First-principles data

crystal; symmetry; system; theory; HSE06 conductivity effective mass of electrons [mₑ]
InGaO₃; R3c; carriers: electrons; a thermal average over PBEsol's bands (fitted to HSE06's); 0.233
LiHoS₂; Fd-3m; -; a thermal average over PBEsol's bands (fitted to HSE06's); 0.460